First-principles data

r2SCAN (on a learned potential's structures, which DFT didn't relax again where its forces were small, with any size correction from that potential's own relaxations) run on Gd2S3-type yttrium oxide finished: 3D percolation barrier for vacancy-mediated O migration = 1.62 eV
r2SCAN (on a learned potential's structures, which DFT didn't relax again where its forces were small, with any size correction from that potential's own relaxations) run on HfO4Sn (No. 65) finished: 3D percolation barrier for vacancy-mediated O migration = 1.47 eV
r2SCAN+U (on a learned potential's structures, which DFT didn't relax again where its forces were small, with any size correction from that potential's own relaxations) run on CuTi2O5 (C2/c) (remark: here with no correction for the supercell's size) finished: 3D percolation barrier for vacancy-mediated O migration = 1.41 eV
r2SCAN+U (on a learned potential's structures, which DFT didn't relax again where its forces were small, with any size correction from that potential's own relaxations) run on O8Sc2V3 (No. 2) (remark: here with no correction for the supercell's size) finished: 3D percolation barrier for vacancy-mediated O migration = 1.27 eV
r2SCAN+U (on a learned potential's structures, which DFT didn't relax again where its forces were small, with any size correction from that potential's own relaxations) run on ClCu6GdO8 (No. 225), ion: O, by: vacancy, directions: 3 finished: 3D percolation barrier for vacancy-mediated O migration = 1.94 eV
r2SCAN+U (on a learned potential's structures, which DFT didn't relax again where its forces were small, with any size correction from that potential's own relaxations) run on perovskite GaLuO3 (No. 62) finished: 3D percolation barrier for vacancy-mediated O migration = 0.78 eV
r2SCAN (on a learned potential's structures, which DFT didn't relax again where its forces were small, with any size correction from that potential's own relaxations) run on O6SbTiTl (No. 149) finished: 3D percolation barrier for vacancy-mediated O migration = 1.55 eV
r2SCAN (on a learned potential's structures, which DFT didn't relax again where its forces were small, with any size correction from that potential's own relaxations) run on As2CaO6 (No. 162) finished: 3D percolation barrier for vacancy-mediated O migration = 3.47 eV
r2SCAN (on a learned potential's structures, which DFT didn't relax again where its forces were small, with any size correction from that potential's own relaxations) run on CoNbO8Sr4 (No. 65) finished: 3D percolation barrier for vacancy-mediated O migration = 1.51 eV
r2SCAN (on a learned potential's structures, which DFT didn't relax again where its forces were small, with any size correction from that potential's own relaxations) run on Ba3Ge4O26Ta6 (No. 189), ion: O, by: vacancy, directions: 3 (remark: here with no correction for the supercell's size) finished: 3D percolation barrier for vacancy-mediated O migration = 3.09 eV
r2SCAN (on a learned potential's structures, which DFT didn't relax again where its forces were small, with any size correction from that potential's own relaxations) run on pyroxene CaGe2O6Zn (remark: here with no correction for the supercell's size) finished: 3D percolation barrier for vacancy-mediated O migration = 2.52 eV
r2SCAN (on a learned potential's structures, which DFT didn't relax again where its forces were small, with any size correction from that potential's own relaxations) run on corundum-type Mg4O9Ta2 (No. 165) finished: 3D percolation barrier for vacancy-mediated O migration = 1.82 eV